Calculated properties

Calculations on the reaction SiH2(g) + H* → SiH3* (insertion in a surface bond) at a surface Ge atom on hydrogen-passivated germanium (111) surface (1.25 nm² simulation cell) with r2SCAN+rVV10 yield a length of the new Si-Ge bond in the product of 2.38 Å and a length of the new Si-H bond in the product of 1.49 Å.